Calculations on a free-standing HfO2 slab (parent phase: cubic Fm-3m, orientation: (111), cation layers: 5) (at -3% biaxial strain, bare, held to its symmetry) with PBEsol on r²SCAN+rVV10 geometries (remark: not checked against measurements; keeps its phase only while its symmetry is held) yield a surface energy γ (mean of both faces, relative to the equally strained crystal) of 0.7 J/m2, an energy relative to the unstrained bulk monoclinic (P21/c) phase of 456.0 meV per cation and an absolute value of the vacuum-level discontinuity across the film of 0.00 eV.
With LDA on r²SCAN+rVV10 geometries, we obtain for a slab model of the orthorhombic Pca21 Hf0.5Zr0.5O2 (001) surface (free-standing, 6 cation layers) (polarization along c, alternating Hf and Zr planes, 1 F⁻ adsorbed on the positive surface and as many H⁺ on the negative surface per 26 Å² cell) (remark: not checked against measurements) a surface energy γ (mean of both faces, relative to the crystal and free HF at 0 K) of 1.3 J/m2, an energy measured from the monoclinic (P21/c) bulk and a reservoir of free HF at 0 K of 388.5 meV per cation and an E(parent bulk) − E(monoclinic P21/c bulk) of 43.9 meV per cation.